DFT results

compound & symmetry & system & functional & remark & density of states within about 0.2 eV of the Fermi energy [states/eV per atom] \\
\hline
rhombohedral Co3Al4 (0001) surface & #166 & film 6.4 angstroms in thickness & DFT (LDA) & - & 0.625 \\
Au3SnSb2 & I4/mmm & (100) surface, 6.0 Å film & DFT-HSE06 & - & 0.474 \\
tetragonal Cu2STe & #122 & - & BEEF-vdW & - & 0.759 \\
tetragonal Ta4GeSi (101) surface & #124 & film 3.9 angstroms in thickness & rev-vdW-DF2 & - & 0.857 \\
hexagonal MgYPd (10-10) surface & #189 & film 12.8 angstroms in thickness & DFT-HSE06 & - & 0.701 \\
W2SeTe3 & Pm & sheet, 2 layers & r2SCAN+D3(BJ) & - & 0.163 \\
monoclinic VB3 (001) surface & #12 & film 11.0 angstroms in thickness & r2SCAN+rVV10 & - & 0.449 \\
tetragonal LaRhAsO & #129 & - & DFT-r2SCAN & - & 0.552 \\
orthorhombic TiIn (100) surface & #51 & film 9.7 angstroms in thickness & DFT-HSE06 & - & 0.725 \\
tetragonal BaPd2InAl & #129 & - & DFT-PBEsol & doubtful & 0.598 \\
tetragonal La2RhAl4Ge2 (100) surface & #139 & film 8.5 angstroms in thickness & DFT-r2SCAN & - & 0.478 \\
orthorhombic Ba2ZnAl2 (010) surface & #71 & film 6.8 angstroms in thickness & DFT-PBEsol & doubtful & 0.882 \\
Ni3GeSi & P-6m2 & - & DFT-HSE06 & - & 0.313 \\
hexagonal Mo3Ru5 (11-20) surface & #187 & film 6.8 angstroms in thickness & HISS & - & 0.672 \\
tetragonal BaAg2Al2 & #139 & - & mBEEF & - & 0.538 \\
rhombohedral Sc4Ir3Ag & #166 & - & DFT-r2SCAN & - & 0.487 \\